Calculated properties

α-cristobalite SiO2(101) with 4.9 single silanols per nm², reaction O-Sb(OEt)2* + Se(SiMe3)2 → O-Sb(OEt)(Se(SiMe3))* + SiMe3(OEt) (ligand swap with a co-reactant; following O-H* + Sb(OEt)3 → O-Sb(OEt)2* + EtOH; the grafted Sb is bonded to one O of the surface), 1.63 nm² cell; r²SCAN+rVV10; Sb-Se distance at the transition state (a bond that the reaction forms) 2.82 Å; Si-O distance at the transition state (a bond that the reaction forms) 1.94 Å; Se-Si distance at the transition state (a bond that the reaction breaks) 2.69 Å; Sb-O distance at the transition state (a bond that the reaction breaks) 2.12 Å; lower bound on the transition state's imaginary frequency 83 cm-1